Within DFT (r2SCAN), ZrNbP [Pnma] is found to have a mass per unit volume of 6.97 g/cc, a formation energy with respect to competing phases of -107 meV atom⁻¹, a cohesive energy Ec of 6.37 eV/atom and a DOS(EF) of 0.45 per eV per atom.